First-principles data

Formula; Space group; Case; Functional; Average volume per atom [Å³ per atom]
Ba2TlSbO6; I4/m; at 4 GPa; PET-OMAD-S (machine-learned potential); 14.4
BaHfV2O8; #164; -; DFT (PBEsol); 16.3
Mg2GeZn2O5; #160; -; BEEF-vdW; 13.3
Zr2TiTe6; #164; -; r2SCAN+rVV10+SOC; 29.6
CoZnSb; #216; -; MACE-MPA-0 (machine-learned potential); 17.1
Li2ScYSe4; #10; -; WC; 21.2
TiMo5Ge2; #115; -; optB88-vdW; 15.4
Nb5Cu; #123; -; DFT (PBEsol); 16.5
Sr3CaCl8; #139; -; HSE06 hybrid DFT; 27.8
CdIn4P4S; #160; -; DFT-LDA; 24.7
In5P2As3; #8; at 3 GPa; r2SCAN0; 25.8
Cu4Hg2SiGeS8; #6; -; CHGNet 0.3.0 (machine-learned potential); 20.0